Calculated properties

According to r²SCAN+D3(BJ), In substituting for Pt in SnPtS3Se in Cm (1 in 6) has a theoretical widest band gap in the vicinity of the Fermi level of 0.862 eV and a theoretical energy of the lowest unoccupied state relative to the highest occupied state of 0.000 eV.